Simulation summary

1. La4Ag3Au (space group P4/mmm, No. 123): DFT-r2SCAN per-atom electron population of the occupied La(5d) states 2.2, occupied La 5d band centre relative to E_F -1.89 eV, per-atom electron population of the occupied La(4f) states 0.2, occupied La 4f band centre relative to E_F -1.66 eV, per-atom electron population of the occupied Ag(4d) states 9.7, occupied Ag 4d band centre relative to E_F -5.04 eV
2. Zn2MnTeO6 (space group C2/c, No. 15): r2SCAN+U per-atom electron population of the occupied Zn(3d) states 9.9, Zn 3d-band center vs. VBM (occupied states) -5.61 eV, per-atom electron population of the occupied Mn(3d) states 5.2, Mn 3d-band center vs. VBM (occupied states) -2.45 eV, per-atom electron population of the occupied Te(5s) states 0.7, Te 5s-band center vs. VBM (occupied states) -11.10 eV